First-principles data

Formula; Space group; Case; Functional; Result
rhombohedral In₂SSe; R3m; -; PBE0@PBE; calculated Eg 1.53 eV
trigonal Al₂InP₃; P3m1; ultrathin sheet, 1 monolayer; rVV10; "avg. NN distance rNN 2.585 Å; thickness excluding van der Waals radii 11.07 Å; a-axis lattice constant 3.247 Å"